First-principles data

fluorinated wurtzite ZnO(0001) with 5.6 bridging F per nm², etch step *ZnF + HCl(g) → *ZnF-Cl + H (on 1 F), where Cl is shared with Zn (HCl splitting its H-Cl bond), initial Zn coordination: O at 1.93, O at 1.93, O at 1.94, F at 2.07 Å, lateral cell area 1.08 nm² by r2SCAN+rVV10 (remark: the polar slab has an unscreened field; charges from the smooth valence density) → total Bader charge of the atoms that came from the gas (with the products adsorbed) 0.11 e
bare bixbyite Y2O3(111), etch step SOCl2(g) → Cl (on 3 Y) + SOCl (on 1 O and 1 Y) (SOCl2 breaking its S-Cl bond), 1.94 nm² cell by r2SCAN+rVV10 (remark: charges from the smooth valence density) → total Bader charge of the atoms that came from the gas (with the products adsorbed) -0.29 e
amorphous SiO2 with a surface OH concentration of 4.1 × 10¹⁴ cm⁻², etch step (*O)3SiF + PF5(g) → (*O)2SiF2 + *OPF4 (PF5 breaking the Si-O back bond), cleavage of the 1.60 Å bond of the Si initially coordinated by F at 1.58 Å and O at 1.60, 1.61 and 1.63 Å, cell area 1.45 nm² by r2SCAN+rVV10 (remark: one patch of a glass that a learned potential made; one site of one small amorphous model; the reference surface relaxed to a lower form; the surface is metastable, as it has a lower form; charges from the smooth valence density) → total Bader charge of the atoms that came from the gas (at the transition state) -0.09 e, total Bader charge of the atoms that came from the gas (with the products adsorbed) -0.13 e
β-Si3N4(0001) at surface densities of 6.0 Cl nm⁻² and 6.0 NH nm⁻², etch step (*N)2(*NH)SiCl + H2O(g) → (*N)(*NH)SiCl(OH) + *NH (H2O breaking the Si-N back bond (to *N)), simulation box with 1.50 nm² in-plane area by r2SCAN+rVV10 (remark: charges from the smooth valence density) → total Bader charge of the atoms that came from the gas (with the products adsorbed) -0.33 e
bare β-Ga2O3(010), etch step HCl(g) → Cl (on 2 Ga) + H (on 1 O) (HCl splitting its H-Cl bond, starting over Ga and O), 1.37 nm² cell by r2SCAN+rVV10 (remark: the surface is metastable, as it has a lower form; charges from the smooth valence density) → total Bader charge of the atoms that came from the gas (with the products adsorbed) 0.13 e